solid Fe(C5Me5)2 (molecular crystal, space group Cmce, 2 formula units per primitive cell) was studied in rev-vdW-DF2, where its mean bond length ⟨d(Fe–C)⟩ equals 2.043 Å, its shortest C···C contact between neighboring molecules equals 3.43 Å, its minimum intermolecular C–H distance equals 2.87 Å and its shortest H···H contact between neighboring molecules equals 2.38 Å.